DFT results

DFT-r2SCAN run on α-quartz SiO2 in P3221, B on Si's site next to interstitial K, charge 0, C1 symmetry, local vibrational mode: the 2nd highest of 2, in a phonon gap (remark: its lab check passed, but had no case like this; the structure may be metastable in r2SCAN; may lie within the host's longitudinal optical band) finished: harmonic vibrational frequency = 898 cm-1, harmonic vibrational frequency with the defect's ¹¹B replaced by ¹⁰B = 926 cm-1, harmonic frequency with ³⁰Si replacing ²⁸Si at a nearby Si site = 895 cm-1
rev-vdW-DF2 run on dimerized Si(100) slab (2×1 reconstruction, one terminal H per dimer atom), band of the rock of CH3 bonded to Si (mixed with the antisymmetric Si-C stretch of CH3 bonded to Si; the 3rd highest in wavenumber of 3 such; 3 modes per cell) at the reacting site after the step Si-H* + SiMe3Cl → Si-SiMe3* + HCl, 1.2 nm² cell (remark: the product may have lower forms) finished: intensity-weighted centroid of the harmonic frequencies = 674 cm-1